1. FrCs2I3F6 in C2/m: r²SCAN average distance from the F site to its first coordination shell 2.093 Å
2. RbPF6 in C2/m: GGA-PBEsol average distance from the F site to its first coordination shell 1.626 Å